Simulation summary

With GGA-PBEsol, we obtain for ordered In0.5Ga0.25Al0.25As0.25Sb0.75 (No. 8) a shear modulus (Hill average) of 26.14 GPa, a Young's modulus (Hill average) of 66.79 GPa, a highest zone-centre vibration of the computed cell of 317.5 cm⁻¹, an energy of mixing from Ga3AlAsSb3 and In3AlAsSb3 in the Cm structure of -4.439 meV/atom, a Poisson's ratio (Hill average) of 0.278 and a Vickers hardness (empirical estimate) of 3.947 GPa.

Calculations on In2SeS (Cm) (+1% uniaxial strain along [010]) with r²SCAN+D3(BJ) yield an energy relative to the unstrained cell of 0.433 meV/atom and a uniaxial stress, positive in tension of 0.552 GPa.

With rMS-RPBEl, we obtain for Ti6TeSe3 (Amm2) (remark: doubtful: it includes the strain energy of another functional's geometry) a formation energy of -0.8 eV/atom.

Calculations on MgSc2O (R3m) with GGA-PBEsol yield a resistivity times mean free path, ρλ (mean over directions) of 14.39 10⁻¹⁶ Ω m², a resistivity times mean free path, ρλ (in the basal plane) of 12.14 10⁻¹⁶ Ω m², a resistivity times mean free path, ρλ (along c) of 22.87 10⁻¹⁶ Ω m², a Poisson's ratio (Hill average) of 0.375, a longitudinal speed of sound in a polycrystal of 5.878 km/s and a transverse speed of sound in a polycrystal of 2.630 km/s.

Calculations on CoPdPt2Ni4Ge2Si2 (I4mm) with MACE-MPA-0 (machine-learned potential) yield a transverse speed of sound in a polycrystal of 1.855 km/s and an elastic Debye temperature of 266.0 K.

Calculations on Ta4FeCo (No. 97) with PET-OMat-S (machine-learned potential) yield a volume of 16 Å³/atom.

With HSE06, we obtain for SrGeF6 (strontium hexafluorogermanate) (No. 225) (ε_biax = +2.4% in the (111) plane, all other strains zero) a calculated band gap of 8.4 eV.

With r²SCAN, we obtain for Ba2Mg3O5 (Immm) a mean electron effective mass of 0.52 m_e.

Calculations on ordered Hf0.5Zr0.5GeO4 (No. 119) (+3% biaxial strain parallel to (100)) with GGA-PBEsol yield an energy relative to the unstrained cell of 28.68 meV/atom and a mean in-plane stress, positive in tension of 12.35 GPa.

Calculations on ordered ZnSe0.6S0.2Te0.2 (No. 8) (-1% biaxial strain parallel to (001)) with r²SCAN0 yield a calculated smallest direct gap of 2.932 eV.

Calculations on In2GaN3 (No. 156) with GGA-PBEsol yield a lowest optical phonon at the zone centre (negative if imaginary) of 48.26 cm⁻¹.

With GGA-PBEsol, we obtain for Rb4HCl2Br (P2/m) (+0.5% uniaxial strain along [100]) (remark: without LO-TO splitting) a highest zone-center phonon frequency of 435 cm-1.